First-principles data

Calculations on orthorhombic CuMnSnSe4 (Imma) with r2SCAN yield a DOS near EF (about ±0.4 eV) of 0.296 states/eV per atom, a near-EF spin polarization of 41.81 % and a maximum local spin moment of 3.751 Bohr magnetons.

Calculations on a neutral Ga-site vacancy (site 1 of 3) in tetragonal Mg2PdGa8 (P4/mmm) (33 atoms/cell) with r2SCAN (remark: doubtful: a reported test of magnetic order or of stability may not show what is said of it) yield a DOS near EF (about ±0.4 eV) of 0.287 states/eV per atom.

With HISS, we obtain for a Bi-for-Si substitution in cubic FeSi (iron monosilicide) (Pm-3m) (1 of 16 replaced) a DOS near EF (about ±0.4 eV) of 0.103 states/eV per atom.

Calculations on orthorhombic Hf2ZrN (Cmmm) with r2SCAN yield a DOS near EF (about ±0.4 eV) of 0.491 states/eV per atom.

With HSEsol, we obtain for orthorhombic BiAsSe (Pnma) a DOS near EF (about ±0.4 eV) of 0.046 states/eV per atom.

With r2SCAN, we obtain for neutral antisite vanadium on the Nb sublattice (site 3 of 3) in trigonal Nb3V2C2N3 (P3m1) (40 atoms/cell) a DOS near EF (about ±0.4 eV) of 0.525 states/eV per atom.

With r2SCAN, we obtain for a Ti-for-Ta substitution in trigonal TaWGe (P31m) (1 of 9 replaced) a DOS near EF (about ±0.4 eV) of 0.429 states/eV per atom.

Calculations on Fe2P-type Pd2Ge with MS-B86bl yield a DOS near EF (about ±0.4 eV) of 0.243 states/eV per atom.

Calculations on a Cu-for-Au substitution in rhombohedral BaAu2Sn (R-3m) (1 of 16 replaced) with PBEsol yield a DOS near EF (about ±0.4 eV) of 0.453 states/eV per atom.

Calculations on a Sn-for-Ge substitution in trigonal CaPtGe (P31m) (1 of 9 replaced) with r2SCAN yield a DOS near EF (about ±0.4 eV) of 0.407 states/eV per atom.

Calculations on orthorhombic Ba2Ga3Si (Fmmm) with vdW-DF yield a DOS near EF (about ±0.4 eV) of 0.464 states/eV per atom.

With r2SCAN, we obtain for tetragonal Y2IrAuC (P4/mmm) a DOS near EF (about ±0.4 eV) of 0.335 states/eV per atom.

Calculations on a Na-for-Ta substitution in γ′-TaCo3 (1 of 8 replaced) with optB88-vdW yield a DOS near EF (about ±0.4 eV) of 1.196 states/eV per atom.

Calculations on trigonal Ti6CO2 (P-31m) with LDA yield a DOS near EF (about ±0.4 eV) of 0.848 states/eV per atom.

With optB88-vdW, we obtain for BaPtGe3 (I4mm) a DOS near EF (about ±0.4 eV) of 0.345 states/eV per atom.

Calculations on trigonal CoAuIn3 (P3m1) with PBEsol (remark: doubtful: the average over energy may be far from the value at the Fermi level itself, and can even change the other way) yield a DOS near EF (about ±0.4 eV) of 0.399 states/eV per atom.

Calculations on tetragonal BaMgAgGe2 (I-4m2) with BEEF-vdW yield a DOS near EF (about ±0.4 eV) of 0.293 states/eV per atom.

Calculations on orthorhombic TiNiSi (Pnma) with TM yield a DOS near EF (about ±0.4 eV) of 0.524 states/eV per atom.

Calculations on a Cd-for-Ga substitution in rhombohedral NiGaF6 (R-3) (1 of 4 replaced) with LDA yield a DOS near EF (about ±0.4 eV) of 0.319 states/eV per atom, a near-EF spin polarization of 40.76 %, a net spin magnetization integrated over the cell of 3 Bohr magnetons and a maximum local spin moment of 0.723 Bohr magnetons.

Calculations on a Ni-for-Rh substitution in hexagonal WRh3 (P6_3/mmc) (1 of 18 replaced) with HSE06 yield a DOS near EF (about ±0.4 eV) of 0.525 states/eV per atom.

With r²SCAN+rVV10, we obtain for a Be-for-Si substitution in CaF2-type cobalt disilicide (1 of 32 replaced) a DOS near EF (about ±0.4 eV) of 0.391 states/eV per atom.

With r2SCAN, we obtain for Zr substituting for Ti in LaTi2Zn9 (R-3m) (25% Zr) a DOS near EF (about ±0.4 eV) of 0.400 states/eV per atom, a near-EF spin polarization of -11.43 %, a net spin magnetization integrated over the cell of 5.942 Bohr magnetons and a maximum local spin moment of 1.456 Bohr magnetons.

Calculations on Au substituting for Ru (site 5 of 5) in RuIr (Cm) (1 in 15) with HSEsol yield a DOS near EF (about ±0.4 eV) of 0.755 states/eV per atom.

With r2SCAN, we obtain for La substituting for Y in Y2Pd4InGe3 (C222) (1 in 6) a DOS near EF (about ±0.4 eV) of 0.529 states/eV per atom.